First-principles data

At the r²SCAN+rVV10//rev-vdW-DF2 level, the reaction Ru(acac)2(CO)2* → Ru(acac)(CO)2* + acac* on Ru(10-15) (acac: acetylacetonate) (remark: the same calculation in rev-vdW-DF2 missed its lab check; DFT didn't follow the whole path) shows an activation energy from the adsorbed reactant of 0.03 eV and a transition-state energy referenced to the vapour-phase reactant of -4.15 eV.
At the RPBE//rev-vdW-DF2 level, the reaction CHCHCCHCH* → CHCHC* + C2H2* on Mo(110) shows an activation energy from the adsorbed reactant of 0.61 eV.